DFT results

1. TiMoS2Te2 in No. 187, neutral Te-on-Ti antisite (TeTi), simulation box of 24 atoms: rev-vdW-DF2 density of states within about 0.4 eV of the Fermi energy 0.503 states/eV per atom, net spin magnetic moment per cell 0.003 μ_B, largest on-site spin moment 0.001 μ_B